Computed values

## C4A3 (Ca4Al6O13) in I-43m, Al-site Nb (Nb_Al), substituted fraction x = 1/12
HSE results
computed maximum gap around the Fermi energy: 3.835 eV
computed energy gap between occupied and unoccupied states: 1.733 eV